Calculated properties

TaW2N3 (space group P-6m2), (11-20) surface, 5.8 Å film by r2SCAN+SOC => density of states within about 0.2 eV of the Fermi level 0.453 states/eV per atom
orthorhombic ordered W0.5Mo0.5O2 (space group #65), (100)-oriented surface, 3.5-Å-thick slab by PW91 => density of states within about 0.2 eV of the Fermi level 0.838 states/eV per atom
orthorhombic TiW (space group #65), (100)-oriented surface, 7.8-Å-thick slab by PBEsol => density of states within about 0.2 eV of the Fermi level 1.249 states/eV per atom
CrO2, (001) film, about 7 Å thick, with S for the outermost O by PBE => density of states within about 0.2 eV of the Fermi level 0.334 states/eV per atom, spin polarisation near the Fermi level 98.30 %, largest spin moment on one atom 2.960 μB
W3Mo2 (space group Fmmm) by PBEsol => density of states within about 0.2 eV of the Fermi level 0.505 states/eV per atom
orthorhombic ordered W0.75Mo0.25 (space group #65), (010)-oriented surface, 6.7-Å-thick slab by LDA => density of states within about 0.2 eV of the Fermi level 0.921 states/eV per atom
trigonal Co2Ni (space group #164), (0001)-oriented surface, 6.0-Å-thick slab by vdW-DF2 => density of states within about 0.2 eV of the Fermi level 1.351 states/eV per atom, spin polarisation near the Fermi level -79.18 %, largest spin moment on one atom 1.666 μB
hexagonal La2AgCuSi2 (space group #187), (11-20)-oriented surface, 6.4-Å-thick slab by PBEsol => density of states within about 0.2 eV of the Fermi level 0.819 states/eV per atom